Computed values

With HSE06 ΔSCF, we obtain for an O atom (bonded to 1 N at 1.22 Å and 1 In at 2.39 Å with an angle of 114°; bonded to the added N; 1.6 Å into the amorphous In2O3 from the interface) at an O vacancy with 2 N in place of 2 O beside it (charge +6; 0.7 Å into the amorphous In2O3 from the interface) in a stack of amorphous HfO2 on amorphous In2O3 (remark: atoms' shifts narrowly missed their lab check; one small model of the interface; includes a wider rearrangement of the stack; an unsure alignment; atoms move off their sites; the defect has rebonded away from its first site) a core-level O 1s binding-energy shift (relative to the same atom without the defect) of 3.25 eV.

With LAK on r²SCAN geometries, we obtain for an In atom (bonded to 6 O; 4.00 Å from the defect) at an O vacancy holding one H (charge -1; as H on metal; the missing O was bonded to 1 In and 2 Ga; nearest metals Ga at 1.8 Å, In at 2.1 Å, Ga at 2.4 Å, In at 3.0 Å and Ga at 3.6 Å) in amorphous In-Ga oxide (In:Ga = 1:2) (remark: such values missed their lab check, which had only other elements; a learned potential made the glass; it may ionize in a larger cell; metals trap two of the electrons, and in HSE06 such forms are almost never as stable as charge +1) a quadrupole coupling C_Q of ¹¹⁵In of -201 MHz.

Calculations on wurtzite Al0.75Sc0.25N with Be on 2.08% of the cation sites and O on 2.08% of the anion sites (stress-free, one quasi-random Al35Sc12BeN47O cell, lowest unconstrained path found for polarization reversal in 48 formula units) with r²SCAN+rVV10 yield a volume per cation site (at the transition state) of 22.64 Å³, a c/a ratio (at the transition state) of 1.537 and a calculated band gap (at the transition state) of 3.24 eV.

Calculations on an N atom (in C10H24N3W; bonded to C and W; accepting an H bond from O; one of 2 alike) of the adsorbed product of the step O-H* + W(NtBu)2(NMe2)2 → O-W(NtBu)2(NMe2)* + HNMe2 on hydroxylated α-Al$_2$O$_3$(0001) termination with 15.3 μ-OH/nm² (adsorbed at an areal density of 0.73/nm²) with r²SCAN+rVV10 (remark: the product may have lower forms) yield a bond length N-C of 1.44 Å, a bond length N-W of 1.78 Å, a hydrogen-bond length from H to its acceptor (accepted from O) of 1.99 Å and a height above the adsorbate-free surface's top heavy atom of 2.4 Å.

With RPBE on rescaled rev-vdW-DF2 geometries, we obtain for atomic nitrogen incorporated interstitially just below the (100)-oriented Rh surface (3 N adatoms per cell (5.2 nm⁻²), the most weakly bound one moved to its preferred subsurface site no deeper than 2.15 Å while the rest remain adsorbed) (remark: the same calculation in rev-vdW-DF2 missed its lab check on pure metals) an energy relative to N on the surface of 1.27 eV.

With r²SCAN+rVV10, we obtain for the etch step HF(g) → F (on 3 Zn) + H (on 1 O), with the surface's O-Zn parted (HF splitting its H-F bond, starting over Zn and O) on wurtzite-structure ZnO(10-10) fluorinated with 11.9 F/nm² (1.34 nm² slab model) (remark: the surface is metastable, as it has a lower form) a zero-point correction to the adsorption energy before reaction of 0.08 eV and a zero-point correction to the reaction energy (from the separated reactants to the product) of 0.11 eV.

With r2SCAN, we obtain for the H–vacancy complex (H$_{\mathrm{i}}$–V$_{\mathrm{Sb}}$) in gallium antimonide-I (charge 0, Cs symmetry, local vibrational mode: the highest of 3, mainly a stretch of Ga-H) an anharmonic fundamental wavenumber (along this mode alone) of 1733 cm-1, an anharmonic first-overtone wavenumber of 3374 cm-1, an anharmonic fundamental wavenumber (with D in place of H) of 1253 cm-1, an anharmonic H/D wavenumber ratio of 1.384 and an anharmonic change of the wavenumber (from the harmonic one) of -4.9 %.

With r²SCAN molecular dynamics, we obtain for a struck S lattice atom in molybdenum disulfide (2H polytype, coordinated by 3 Mo, 150-atom supercell, T = 0 K, r2SCAN+rVV10 lattice parameters, recoil direction about 3° from [000-1] and 128° from the direction to a bonded neighbor, impact parameter 0.2 Å with the Mo atom 4.7 Å ahead) (remark: not checked against measurements; not every stronger kick left damage) a threshold displacement energy (for a Frenkel pair, not necessarily of the struck atom) of 7.93 eV.

Calculations on H diffusion along the symmetric tilt grain boundary of hcp Ti with boundary plane (10-11) and tilt axis [1-210] with RPBE (remark: the same calculation in r2SCAN missed its lab check) yield a migration barrier of the interstitial H (along [1-210]) of 0.37 eV and a migration barrier of the interstitial H (along [10-1-2]) of 0.51 eV.

With r²SCAN+rVV10, we obtain for the band of the O-H stretch of weakly hydrogen-bonded OH bonded to Si (one mode per cell) at the reacting site after the step O-H* + Hf(MeCp)2Me(OMe) → O-Hf(MeCp)Me(OMe)* + MeCpH on SiO$_2$(101) (α-cristobalite, 4.9 single silanols/nm²) (A$_{cell}$ = 1.6 nm²) (remark: such values missed their lab check in r2SCAN+rVV10; the product may have lower forms) a harmonic wavenumber of 3736 cm-1 and a harmonic wavenumber with D in place of H of 2722 cm-1.

Calculations on an O atom (neighbours Ga at 1.97 Å (which has 4 O), Ga at 1.98 Å (4 O), Zn at 1.99 Å (4 O), In at 2.31 Å (5 O); 1.99 Å from the defect) at an O vacancy (charge +2; the missing O was bonded to 1 Ga and 3 Zn; nearest metals Zn at 1.7 Å, Zn at 2.4 Å, Ga at 2.4 Å, Zn at 3.0 Å and Ga at 3.3 Å) in amorphous InGaZnO_x (In/Ga/Zn molar ratio 1/1/2) with r²SCAN with half a core hole (remark: such values missed their lab check; a learned potential made the glass; includes a lasting rearrangement of the glass) yield a shift of the onset of the O K-edge absorption (relative to the same atom without the defect) of 0.31 eV and a shift of the centroid of the O K-edge absorption (relative to the same atom without the defect) of 0.15 eV.

Calculations on the (V_O + H) complex near the SiO$_2$/Si$_{0.75}$Ge$_{0.25}$(001) interface with Si$_{0.75}$Ge$_{0.25}$ coherently strained to Si (1.8 angstroms inside the SiO$_2$ (amorphous) from interface 1) with r2SCAN (remark: one site in one model; its depth differs with its charge; the same calculation in HSE06 missed its lab check) yield a transition level above valence band of Si0.75Ge0.25 (+1/0) of 0.18 eV and a transition level above valence band of Si0.75Ge0.25 (0/-1) of 0.54 eV.

Calculations on the reaction Ir(CH2CHCH2)(CO)3(g) + 1/4 O2(g) → Ir(s) + CH2CCH2(g) + 3 CO(g) + 1/2 H2O(g) with CCSD(T) with measured sublimation enthalpies yield a reaction enthalpy at 298 K of 1.28 eV.

With TASK, we obtain for Si on Ga's site near the interface of Al2O3 on GaN(0001) (0.9 Å into the GaN from interface 1, the Ga face, (0001), of GaN against Al2O3) (remark: one site in one model; one charge is only metastable; the same calculation in HSE06 missed its lab check) a transition level above valence band of GaN (+1/-1) of 3.83 eV.

With HSE06, we obtain for a Br-for-Sb substitution in ordered AlSb$_{0.5}$As$_{0.5}$ (P-4m2, No. 115) (ordered phase of the alloy) a distance from the Br atom to its nearest neighbour, Al (charge +2) of 2.75 Å, a displacement of the Br atom from the lattice site (charge +2) of 0.05 Å, a distance from the Br atom to its nearest neighbour, Al (charge 0) of 2.46 Å and a displacement of the Br atom from the lattice site (charge 0) of 0.96 Å.

Calculations on the reactant complex (RC) for RuCl4 + (CH3)2NNH2 → Ru(CH3N(CH3)NH)Cl3 + HCl (protolysis, gas phase) (S = 0) with ωB97X-D3(BJ) yield a total Hirshfeld charge on the first reactant's atoms of -0.17 e and a magnitude of the net spin population on the first reactant's atoms of 0.00.

With rev-vdW-DF2, we obtain for Cu(hfac)(cod) adsorbed on Al/Cu-terminated θ-CuAl2(101) (cod: 1,5-cyclooctadiene, hfac: hexafluoroacetylacetonate) (remark: this method missed its lab check on binding energies) a harmonic free energy of adsorption at 10 Pa (200 °C) of -0.94 eV, a harmonic free energy of adsorption at 10 Pa (300 °C) of -0.63 eV and a harmonic free energy of adsorption at 10 Pa (400 °C) of -0.33 eV.

Calculations on an α-In$_2$Se$_3$-type monolayer of Ga$_2$S$_2$Se (S-Ga-Se-Ga-S from the bottom) (in a form with sixfold metals and the middle anion centred (AbCaB), on its own relaxed lattice) with r²SCAN+rVV10 (remark: not checked against measurements) yield an energy relative to the polar form of 282.59 meV per 5-atom cell.

With r2SCAN, we obtain for a Zn atom (bonded to 5 O; 3.63 Å from the defect) at an O vacancy holding one H (charge -1; as H on metal; the missing O was bonded to 1 Ga and 3 Zn; nearest metals Zn at 1.9 Å, Zn at 2.0 Å, Ga at 2.1 Å, Zn at 2.7 Å and Ga at 2.8 Å) in amorphous InGaZnO_x (In/Ga/Zn molar ratio 1/3/6) (remark: such values missed their lab check; a learned potential made the glass; metals trap two of the electrons, and in HSE06 such forms are almost never as stable as charge +1) a quadrupole coupling C_Q of ⁶⁷Zn of 18.1 MHz and a field-gradient asymmetry η of 0.44.

With HSE06 (partly with r²SCAN force constants) + T-matrix and Boltzmann transport, we obtain for an interstitial Co atom in diamond cubic silicon (charge state +1, 2 unpaired electrons, free-carrier scattering neglected, defect concentration 1 × 10²⁰ cm⁻³) (remark: the same calculation in r2SCAN missed its lab check on dopants that give free carriers; leaves out scattering by the defect's spin or reorientation) a lattice thermal conductivity at 300 K (free paths limited by boundaries to 20 nm) of 14.1 W/(m K), a lattice thermal conductivity at 300 K (free paths limited by boundaries to 100 nm) of 28.0 W/(m K) and a lattice thermal conductivity at 300 K (free paths limited by boundaries to 1000 nm) of 46.5 W/(m K).

Calculations on a Ga atom (bonded to 4 O; 3.57 Å from the defect) at an O vacancy holding one H (charge +1; as H on metal; the missing O was bonded to 1 Ga and 3 Zn; nearest metals Ga at 1.8 Å, Zn at 2.1 Å, Zn at 2.6 Å, Zn at 2.8 Å and Ga at 3.2 Å) in amorphous Ga-Zn oxide (Ga:Zn = 1:5) with r2SCAN (remark: not checked against measurements; a learned potential made the glass; without the cell's charged background, about 0.2 eV higher per unit of positive charge; with the core hole its sign may differ) yield an initial-state Ga 1s binding-energy shift (relative to its element's mean in the defect-free film) of 0.11 eV and an initial-state Ga 1s binding-energy shift (relative to the same atom without the defect) of 0.01 eV.

With HSE06 ΔSCF on r²SCAN+rVV10 geometries, we obtain for a surface O atom (bonded to H and 2 Zr; donating an H bond to S; 0.1 Å above the adsorbate-free surface's top heavy atom) beside reacted BuSH (split into C4H9S (on Zr) and H (on O)) on clean (-111)-oriented monoclinic ZrO$_2$ surface (adsorbed at an areal density of 0.75/nm²) (remark: its lab check passed, but had no case like this; other products may be lower) a core-level O 1s binding energy (from the vacuum level of the adsorbate-free surface, calibrated to one measured line) of 536.45 eV and a core-level O 1s binding-energy shift (relative to the substrate's own line) of 1.27 eV.

Calculations on H loss from SiH$_4$* to give SiH$_3$* and H* on the Si-terminated (210) facet of HfSi (axis convention b < c < a) with rev-vdW-DF2 (remark: not checked against measurements) yield a reaction energy (each species adsorbed separately) of -0.03 eV.

With r2SCAN, we obtain for the N–In complex (N$_{\mathrm{i}}$–In$_{\mathrm{Ga}}$) in alpha-gallium nitride (net magnetization 2 μB (q = +1), 1 μB (q = 0), metastable geometry for q = 0) (remark: the pair isn't bound at some charges; this method missed its lab check) a transition level above valence band (+1/0) of 1.49 eV and a transition level below conduction band (+1/0) of 0.87 eV.

With ωB97M-V/SMD//B3LYP-D4, we obtain for the aqueous oxidation of the Si-Si bond of SiF3-SiF3 (a cluster model of silicon) by H2O2 (3 further explicit waters, etchant at 1 mol/L, multistep oxidation) (remark: this method missed its lab check; the change with temperature is unreliable) a Gibbs energy barrier at 80 °C (largest rise from the reactants or any minimum reached first) of 28.0 kJ/mol and a log10 of the Eyring rate per bond in s⁻¹ (80 °C, 1 mol/L of etchant) of 8.7.

Calculations on an O vacancy near the o-HfO$_2$(100)/a-Al$_2$O$_3$ interface (5.9 Å into orthorhombic HfO$_2$ from interface 1, site bonded to 3 Hf) with r2SCAN (remark: one site in one model; the defect moves or rebonds away from this site; the same calculation in HSE06 missed its lab check) yield a transition level above valence band of orthorhombic HfO2 (+2/0) of 3.92 eV.

Calculations on RhCl3 adsorbed on Si-terminated MnP-type RhSi(011) (axes b < a < c) precovered with 15.2 H per nm² (1.58 nm² cell) with RPBE//rev-vdW-DF2 (remark: the same calculation in rev-vdW-DF2 missed its lab check on clean surfaces; an adsorbed state may be short-lived; it may split as it lands) yield a change in adsorption energy from the clean surface (positive if weaker) of 1.01 eV.

With r2SCAN, we obtain for one extra Ge atom in titanium disilicide (Fddd, No. 70) (Si-site kick-out, with the displaced Si kept in the cell) a Bader charge of Ge of -0.62 e, a magnetic moment of Ge of 0 μB, a relaxation volume of 20.3 Å³, a shortest Ge-Si distance of 2.55 Å and a shortest Ge-Ti distance of 2.58 Å.

Calculations on an ordered monolayer of the phosphonic acid C4H11O3P (R-PO(OH)2 → RPO3H* + ½ H2, R = butyl) on bare CoSi2(111), ending in a Si-Co-Si trilayer (surface density 4.1 molecules per nm², 2 in each cell) with BEEF-vdW on rev-vdW-DF2 geometries (remark: this kind of calculation missed its lab check; such changes were mostly too negative; a packing that reacted further is lower, so the layer may not last) yield a change in work function on coating of -1.85 eV.

With HSE06 on r²SCAN+rVV10 geometries, we obtain for antipolar orthorhombic (Pbca) Hf0.5Zr0.5O2 with Ca on 3.12% of the cation sites and Ta on 6.25% of the cation sites (stress-free, one quasi-random Zr15Hf14Ta2CaO64 cell) (remark: not checked against measurements) an energy relative to the polar Pca21 phase of -11.1 meV per formula unit.

With binary-encounter-Bethe (BEB) theory on G0W0 levels//ωB97X-D3(BJ), we obtain for gaseous S2 (name: disulfur) (remark: not checked against measurements) a total electron-impact ionization cross section at 10 eV of 0.0783 Å², a total electron-impact ionization cross section at 12 eV of 0.475 Å², a total electron-impact ionization cross section at 15 eV of 1.59 Å², a total electron-impact ionization cross section at 20 eV of 3.42 Å², a total electron-impact ionization cross section at 30 eV of 5.76 Å² and a total electron-impact ionization cross section at 50 eV of 7.28 Å².

With LAK on r²SCAN geometries, we obtain for an O atom (neighbours Zn at 1.98 Å (which has 4 O), In at 2.19 Å (5 O), In at 2.30 Å (4 O), In at 2.34 Å (6 O); 3.65 Å from the defect) at an O vacancy (charge 0; the missing O was bonded to 2 In and 2 Zn; nearest metals Zn at 1.5 Å, In at 1.9 Å, In at 2.0 Å, Zn at 2.9 Å and Zn at 3.5 Å) in amorphous In-Ga-Zn oxide (In:Ga:Zn = 5:1:3) (remark: such values missed their lab check; a learned potential made the glass; the structure isn't a minimum in HSE06; the sign means little, as η is near 1) a quadrupole coupling C_Q of ¹⁷O of 2.80 MHz and a field-gradient asymmetry η of 0.90.